DFT results

Compound; Symmetry; Case; Method; Remark; Result
B2 ScZn; Pm-3m; -; RPBE + Boltzmann transport with electron-phonon scattering; "the same calculation in r2SCAN missed its lab check on Hall coefficients for a constant mean free path; may not be converged"; ordinary Hall coefficient R_0 in the weak-field limit at 295 K (negative for electron-like carriers) 0.042 ×10⁻¹⁰ m³/C
the reaction N2* → 2 N* on Ru(10-11); -; -; rev-vdW-DF2; this method missed its lab check; "E_a from the adsorbed reactant 0.86 eV; transition-state energy referenced to the vapour-phase reactant -0.08 eV"
gas-phase dissociative electron attachment e⁻ + SiCpF2 → SiCpF + F⁻; -; -; B2GP-PLYP-D3(BJ)//ωB97X-D3(BJ); not checked against measurements; thermochemical threshold at 0 K 0.98 eV
F-terminated Si0.5Ge0.5(100)-(2×1) surface with one F per dimer atom; -; etch step (*Ge)2(*GeF)SiF + H(g) → (*Ge)2SiHF + *GeF• (H• breaking the Si-Ge dimer bond, from the Si side), at a site where one Si atom starts bonded to F at 1.59, Ge at 2.38, Ge at 2.39, Ge at 2.46 Å, 1.22 nm² cell; HSE06-D3(BJ)//r2SCAN+rVV10; "not checked against measurements; one random arrangement of the alloy"; energy of the product relative to the separated reactants -1.71 eV
amorphous oxide of In and Zn in the atomic ratio 1:5; -; "O atom (bonded to 1 In and 3 Zn; 2.96 Å from the defect) (the lower in coupling of 2 such) at an O vacancy holding one H (charge +1; as H on metal; the missing O was bonded to 4 Zn; nearest metals Zn at 1.9 Å, Zn at 2.0 Å, Zn at 2.0 Å, Zn at 2.8 Å and Zn at 3.1 Å)"; HSE06 on r2SCAN geometries; "such values missed their lab check; a learned potential made the glass"; nuclear quadrupole coupling constant C_Q of ¹⁷O -1.56 MHz
wurtzite-type ZnO(10-10), clean surface; -; reaction Zn* + 2 HCl(g) + pyridine(g) → Zn vacancy holding 2 H + ZnCl2(py)(g) (py = pyridine) at a top Zn atom (originally bonded to 3 O), 1.34 nm² cell; ωB97M-V//r2SCAN+rVV10; not checked against measurements; overall reaction energy per atom removed -2.38 eV
ZrAl3; Pm-3m, cubic; stoichiometric crystal; r2SCAN + transition-state theory with r2SCAN vibrations; "this method missed its lab check on diffusion in compounds; a lower path may exist"; "Arrhenius activation energy of the Al net-transport diffusion coefficient (not the tracer one) at 300 °C 1.66 eV; log10 D_Al (cm²/s) at 100 °C, net transport, not tracer -24.5; log10 D_Al (cm²/s) at 300 °C, net transport, not tracer -16.7; log10 D_Al (cm²/s) at 400 °C, net transport, not tracer -14.5; pre-exponential factor of the net-transport (not tracer) diffusion coefficient of Al 0.008 cm²/s; activation volume for net-transport (non-tracer) diffusion of Al 0.92 atomic volumes"
gaseous Rh(NH2)⁺; -; quartet, cation of: amidorhodium; ωB97M-V//ωB97X-D3(BJ); the doublet is spin-contaminated, so the true gap may differ much; electronic energy of the doublet relative to the quartet 0.24 eV
a-SiO2 (4.1 OH/nm²); -; "reaction Ru(dmbd)(CO)3 → Ru(dmbd)(CO)2* + CO (Ru(dmbd)(CO)3 = tricarbonyl(2,3-dimethylbutadiene)ruthenium) at a full inhibitor layer of butylphosphonic acid (bound by BuPO3H2 + OH* → PC4H10O3* + H2O; 3.4 per nm²), less one molecule per cell,, 1.45 nm² cell"; ωB97M-V//r2SCAN+rVV10; "not checked against measurements; a spectator ligand has slipped on or left its metal; one patch of a glass that a learned potential made; the slab has a lower form"; ΔE_rxn (separated reactants → separated products) 1.54 eV
In-Ga-Zn oxide (amorphous, 4:1:1 metal atomic ratio); -; "In atom (bonded to 6 O; 3.42 Å from the defect) at interstitial H (charge -1; as H on metal; nearest metals In at 1.7 Å, In at 2.1 Å, In at 3.1 Å, Ga at 3.2 Å and Ga at 3.4 Å)"; HSE06 on r2SCAN geometries; "such values missed their lab check, which had only other elements; a learned potential made the glass; usually not the lowest form at this charge"; C_Q(¹¹⁵In) -114 MHz
amorphous In-Ga oxide (In:Ga = 2:1); -; "O atom (bonded to 1 In and 2 Ga; 3.28 Å from the defect) at an O vacancy holding two H (charge +2; as one H on metal and a hydroxyl; the missing O was bonded to 3 In and 1 Ga; nearest metals In at 2.1 Å, Ga at 2.1 Å, In at 2.4 Å, In at 2.6 Å and In at 3.3 Å)"; HSE06 on r2SCAN geometries; "such values missed their lab check; a learned potential made the glass"; nuclear quadrupole coupling constant C_Q of ¹⁷O 6.42 MHz
reaction Cu(acac)2* → Cu(CH3C(O)CHC(CH2)O)(acac)* + H* on Al-terminated θ-CuAl2(001) precovered with 2.7 C2H5 per nm²; -; 1.83 nm² cell, acac: acetylacetonate; harmonic transition-state theory on rev-vdW-DF2; "this method missed its lab check on clean surfaces' barriers; the surface itself rearranges; may be too fast, as any rise to the separated fragments isn't counted"; log10 of the probability of reaction per impinging gas molecule at 300 °C, provided the layer does not block it 0.0
gaseous ZnEtBr; -; name: bromo(ethyl)zinc; ωB97M-V//ωB97X-D3(BJ); -; first vertical ionization energy 9.99 eV
the reaction SiIN(C(CH3)(NCH(CH3)2))(CH(CH3)2)* → iPr-amd* + SiI* on Ni-terminated δ-Ni2Si(100) (axes b < a < c); -; iPr-amd: N,N'-diisopropylacetamidinate; harmonic transition-state theory on r2SCAN+rVV10//rev-vdW-DF2; "the same calculation in rev-vdW-DF2 missed its lab check on barriers; a bond is so stretched that an adsorbate may be little more than its pieces; the surface itself rearranges; the barrier may be too low, as DFT didn't follow the whole path"; log10 of the reverse rate constant in s⁻¹ at 300 °C, per site at unit coverages 4.6
one B atom filling a single Al vacancy 4.2 Å beneath the Al/Ru-terminated (110) facet of RuAl; -; -; r2SCAN+rVV10 on rescaled rev-vdW-DF2 geometries; "the same calculation in rev-vdW-DF2 missed its lab check on pure metals; the slab may have a lower magnetic state"; substitution energy E_sub with BH3 gas minus 3/2 H2 as the B reservoir and solid Al as the Al reservoir 1.16 eV
Ca-substituted m-phase Hf0.5Zr0.5O2 (P21/c) with a Ca cation fraction of 6.25% and a compensating O-vacancy fraction of 3.12%; -; clamped to the polar phase's (001) plane at +2% biaxial strain, in its own lowest orientation, one quasi-random Hf15Zr15Ca2O62 cell; r2SCAN+rVV10; -; "effective coordination number of O 3.4; average bond length of O 2.133 angstrom"
amorphous form of In2O3; -; "O atom (bonded to 3 In; 2.04 Å from the defect) at interstitial H (charge -1; as a hydroxyl; nearest metals In at 2.7 Å, In at 2.7 Å, In at 2.8 Å, In at 3.0 Å and In at 3.1 Å)"; HSE06 on r2SCAN geometries; "such values missed their lab check; a learned potential made the glass; it may ionize in a larger cell; metals trap two of the electrons, and in HSE06 such forms are almost never as stable as charge +1"; nuclear quadrupole coupling constant C_Q of ¹⁷O 4.30 MHz
F on O's site in amorphous InGaZnO4; -; charge -1, as a fluoride ion, with two electrons trapped near it, with F bonded to Zn at 2.13 Å, Zn at 2.16 Å, In at 2.17 Å; r²SCAN; "a learned potential made the glass; in a larger cell the conduction band may take its electrons"; "highest harmonic vibrational frequency of the defect atoms (host fixed) 388 cm-1; Bader charge q_Bader of that F -0.81 e"
polar orthorhombic (Pca21) ZrO2 with Sc on 12.5% of the cation sites and F on 6.25% of the anion sites; -; stress-free, one quasi-random Zr28Sc4O60F4 cell, uniform polarization reversal with the polar and spacer layers swapping roles; PBEsol; "the same calculation in r2SCAN+rVV10 missed its lab check; real films switch at far lower fields"; "E_c (intrinsic, max. path slope, forward) 12.8 MV/cm; intrinsic switching field from the maximum slope of the energy path, backward 5.9 MV/cm"
Ta; Im-3m, cubic; freestanding 0.66 nm thick membrane with (100) surface orientation, made, 4 atomic layers, 300 K, current along [001], by projection on atomic spheres; r²SCAN; -; "fraction of the ballistic conductance carried by layer 1 from the top 34.0 %; fraction of the ballistic conductance carried by layer 2 from the top 16.0 %"
amorphous Ta2O5 with 4.7 OH per nm²; -; RuO4 adsorbed, 1.27 nm² cell, gas at 10 Pa; transition-state theory on optB88-vdW//r2SCAN+rVV10; "not checked against measurements; one patch of a glass that a learned potential made; the slab has a lower form"; log10 of the equilibrium fractional coverage by the intact molecule at 250 °C, ignoring reactions -5.4
zincblende GaP; -; Zr dopant on a Ga site (Zr(Ga)), charge +1, no free-carrier scattering, 1e20 defects/cm³; PBEsol (partly with r2SCAN force constants) + T-matrix and Boltzmann transport; "the same calculation in r2SCAN missed its lab check on dopants that give free carriers; from a small supercell, whose images affect the defect strongly"; "mean inverse phonon lifetime at 0.5 THz from the defect mass difference alone 0.0011 ns⁻¹; mean inverse phonon lifetime at 1 THz from the defect mass difference alone 0.021 ns⁻¹; mean inverse phonon lifetime at 1.5 THz from the defect mass difference alone 0.16 ns⁻¹; mean inverse phonon lifetime at 2 THz from the defect mass difference alone 1.1 ns⁻¹; mean inverse phonon lifetime at 3 THz from the defect mass difference alone 8.5 ns⁻¹"
C; Fd-3m; Ga on C's site, net spin 1 μB at charge 0 and 0 μB at charge -1; HISS; "from an extrapolated curve; such barriers missed their lab check, and real ones can be far lower"; classical barrier for hole capture at charge state -1 (configuration-coordinate diagram) 1.08 eV
appearance of H⁺ from gaseous SiH3(NH2) under electron impact (co-products: SiH2(NH2) + 2 e⁻); -; -; CCSD(T)//ωB97X-D3(BJ); not checked against measurements; thermochemical threshold at 0 K 17.46 eV
an isolated pair of neutral Be and I atoms; -; lowest electronic state found, classical scattering by the repulsive part of the potential, I striking Be at rest, by laboratory energy; scalar-relativistic r2SCAN; "not checked against measurements; the basis may hold a barely bound electron too tightly"; S_n(E = 45244 eV) 1430 eV Å²
clean (100) surface of silicon with p(2×2) ordering of buckled dimers; -; "Cl atom (in ClH2Si; bonded to Si) of reacted SiH2Cl2 (split into ClH2Si (on Si) and Cl (on Si)), coverage 0.85 per nm²"; r2SCAN on r2SCAN+rVV10 geometries; other products may be lower; "Bader charge on Cl in the ground state -0.77 e; Cl Bader charge (core-hole state, incl. hole charge) -0.01 e; adsorbate's uptake of Bader electrons in response to core ionisation (overstates the charge transfer) 0.52"
atomic O adsorbed on Mo(110) precovered with 1.7 PhEt per nm²; -; 1.75 nm² cell, PhEt: ethylbenzene; rev-vdW-DF2; "this method missed its lab check on clean surfaces; the search may have missed a lower arrangement of the layer"; ΔE_form (ref. H2O(g) and H2(g)) -1.88 eV
In-Ga-Zn oxide (amorphous, 3:1:2 metal atomic ratio); -; "H atom (neighbours Ga at 1.55 Å (which has 3 O), In at 2.35 Å (5 O); nearest O at 2.57 and 2.70 Å) at an O vacancy holding one H (charge -1; as H on metal; the missing O was bonded to 2 In and 1 Ga; nearest metals Ga at 1.8 Å, In at 2.2 Å, In at 2.4 Å, Ga at 3.4 Å and Zn at 3.5 Å)"; HSE06 on r2SCAN geometries; "such values missed their lab check, which had only other elements; a learned potential made the glass; it may ionize in a larger cell; metals trap two of the electrons, and in HSE06 such forms are almost never as stable as charge +1"; "NQCC C_Q for ²H 0.088 MHz; asymmetry η_Q of the quadrupole coupling tensor 0.06"
β-ZrF4(100) with one added ZrF4 unit; -; reaction Zr(C2H5)* + F* + Zn(C2H5)2(g) → Zr(C2H5)2* + ZnF(C2H5)(g) at the added Zr atom (originally bonded to 6 F), 1.54 nm² cell; ωB97M-V//r2SCAN+rVV10; not checked against measurements; ΔE_uptake of the ligand 1.00 eV
AlN(0001) with 0.75 ML NH2 + 0.25 ML NH3 on the surface Al atoms; -; reaction N-H* + Si(nPr)(OMe)3 → N-Si(nPr)(OMe)2* + MeOH (Si(nPr)(OMe)3 = trimethoxy(propyl)silane), 1.00 nm² cell; optB88-vdW//r2SCAN+rVV10; "r2SCAN+rVV10 missed its lab check on barriers; a higher saddle may lie on the way; the polar slab has an unscreened field"; "E_a from the adsorbed state 1.73 eV; E_TS − E(separated reactants) 0.74 eV"
amorphous SiCN:H dielectric whose H atomic fraction is 39% (represented by Si36N22C28H54); -; reaction Si-CH3 + H2O → Si-OH + CH4 of one molecule with one Si-CH3 bond, at one 1.85 Å bond picked for a low product, with the attacked Si bonded to 2 N and 2 C, and the leaving C to 3 H and 1 Si at angles of 108°, 110° and 114° to the bond; r2SCAN+rVV10; "not checked against measurements; the glass is a bond-switching model"; pre-reactive complex energy relative to the separated reactants (free molecule and empty glass) -0.46 eV
Co substituting for Si at the coincidence interface of Si-terminated CoSi2(111) with β-Si3N4(0001); -; one antisite atom per 0.49 nm², matched at 4:1 surface cells, rotated by 0°, Si3N4 strained by -1.2% and -1.2%; r²SCAN; "not checked against measurements; an idealized interface, with no sites tried inside the Si3N4; the antisite atom relaxes over 1 Å off that site"; segregation energy at the most stable site, relative to a substitutional site in bulk CoSi2 (negative = favorable segregation) -0.03 eV